We ran GW (G0W0@r²SCAN) on NaBeP [P4/nmm] (start: r²SCAN) and found that its calculated energy gap is 2.7 eV.

We ran HSE06 on CsCN (caesium cyanide) [R3m] and found that its calculated energy gap is 6.2 eV.

When Cs₂RbYF₆ [Fm3̄m] is calculated with HSE06, the calculated energy gap is 8.4 eV.

When RbInTe₂ [I4/mcm] is calculated with HSE06, the calculated energy gap is 1.8 eV.

We ran HSE06 on Zr₂SiN₃Cl₃ [P31m] and found that its calculated energy gap is 3.1 eV.

We ran HSE06 on RaCaSn [P4/nmm] and found that its calculated energy gap is 0.6 eV.

When Mn₂FeO₄Br [P4/nmm] is calculated with PBE, the calculated energy gap is 0.3 eV.

We ran PBE on B2 YMg [Pm-3m] and found that its calculated energy gap is 0.0 eV.

We ran HSE06 on SrZnSbH [Pmn2₁] and found that its calculated energy gap is 1.7 eV.

We ran PBE on TaWB₂ [Pmmn] and found that its calculated energy gap is 0.0 eV.

We ran HSE06 on LiCaBi [Pnma] and found that its calculated energy gap is 1.1 eV.

When ZnBeCr4S8 [F-43m] is calculated with r2SCAN, the calculated energy gap is 1.6 eV.

When PbVO₃ [P4mm] is calculated with r2SCAN, the calculated energy gap is 1.1 eV.

We ran r2SCAN on ordered Mg₁.₅Zn₁.₅Sb₂ [P3m1] and found that its calculated energy gap is 0.0 eV.

When MnSeO3 [Pnma] is calculated with r2SCAN, the calculated energy gap is 3.0 eV.

We ran DD-r²SCANH with spin-orbit coupling on BaMg(BO₃)F [P6̄c2] and found that its calculated energy gap is 8.0 eV.

We ran r²SCAN+U on Pb3V2O8 [R-3m] and found that its calculated energy gap is 3.4 eV.

We ran evGW0 on IrTeBr [P63mc] and found that its calculated energy gap is 2.0 eV.

When La₂SBr₂ [R3̄m] is calculated with HSE06, the calculated energy gap is 0.0 eV.

When KSi₂O₄I [P2₁/m] is calculated with r²SCAN+rVV10, the calculated energy gap is 3.0 eV.

When HgBrCl [P2₁2₁2₁] is calculated with HSE06, the calculated energy gap is 3.4 eV.

When Rb₈Mn₄F₁₉ [P4mm] is calculated with r²SCAN+U, the calculated energy gap is 1.4 eV.

We ran HSE06 on RbPbCl₃ (rubidium lead trichloride) [P4/mbm] and found that its calculated energy gap is 4.3 eV.

When ordered Cs₁.₂₅Rb₀.₇₅Pt [Pm] is calculated with HSE06, the calculated energy gap is 2.4 eV.